Simulation summary

AlGa2In3P6 (Pm, No. 6), neutral indium-site vacancy (site 3 of 3), 24-atom cell, chemical potentials of the pure elements | LDA (remark: doubtful: it includes the strain energy of another functional's geometry) | ΔE_f 4.31 eV
HfO2 (P42/nmc) | WC | computed minimum direct band gap 4.713 eV; vs lab value: HfO2 (phase not stated): smallest direct gap = 5.9 eV